crystal; space group; case; theory; peak electron drift velocity [10⁷ cm/s]; E-field to attain 90% of max. electron velocity [kV/cm]; electron drift velocity under an applied field of 100 kV/cm [10⁷ cm/s]; average electron energy at 100 kV/cm [eV]; transient electron drift velocity averaged over the initial 50 nm at 100 kV/cm [10⁷ cm/s]; Monte Carlo electron mobility along the field [cm2/V·s]
CoAsS; Pca21, No. 29; bands: hse06, direction: fastest, kelvin: 300, field: 100, length: 50; ensemble Monte Carlo (on r2SCAN's valleys corrected by HSE06); 0.50; 110; 0.44; 0.096; 0.43; 86